| Formula | Space group | System | experimental value | Theory | Remark | Result |
|---|---|---|---|---|---|---|
| SiC | Pmma | - | SiC (4H, P63mc): band gap 3.23 eV (indirect) | BLYP | - | calculated bandgap 0.00 eV |
| PbGeSi14 | P-42m | - | - | PET-MAD-S 1.6 (machine-learned potential) | - | average volume per atom 21.3 A^3/atom |
| Pb2Mn2PAs | Pmm2 | - | - | MACE-MPA-0 (machine-learned potential) | doubtful: it relaxed to a cell whose proportions differ from the given one's by over 8% | bulk modulus K 18 GPa |
| GaAuS3 | C2/c | - | - | PET-MAD-S 1.6+D3(BJ) (machine-learned potential) | without LO-TO splitting | maximum zone-center phonon frequency (no LO-TO splitting) 367 1/cm |
| Sn3GeSi2N8 | Pm | -0.75% biaxial strain in the (100) plane | - | PBEsol | - | average volume per atom 13.3 A^3/atom |
| AgInOS | P3m1 | - | - | MACE-MPA-0 (machine-learned potential) | doubtful: it relaxed to a cell whose proportions differ from the given one's by over 8% | lowest optical phonon frequency at Γ (imaginary shown as negative) 15.78 1/cm |
| zinc-blende GaAs | F-43m | - | band gap 1.43 eV (bulk) | GW (G0W0@PBE) | - | calculated bandgap 0.96 eV |
| HfSiC2 | P-4m2 | - | - | LAK | - | average volume per atom 13.3 A^3/atom |
| V2Te3 | R-3 | - | - | HSE06 | - | maximum local spin moment 2.413 Bohr magnetons |
| Co3Te4 | Fd-3m | +1% biaxial strain in the (001) plane | - | PBEsol | - | density of electronic states g(E) within roughly 0.4 eV on either side of the Fermi level 0.717 states/eV per atom; spin polarization around the Fermi energy -10.74 %; maximum local spin moment 0.350 Bohr magnetons |
| Cs6CdZnBr10 | I-42m | - | - | PET-OMAD-S (machine-learned potential) | - | bulk modulus K 11 GPa |
| AgCuCl2 | P3m1 | at 6 GPa | - | GFN1-xTB (tight binding) | - | average volume per atom 20.5 A^3/atom |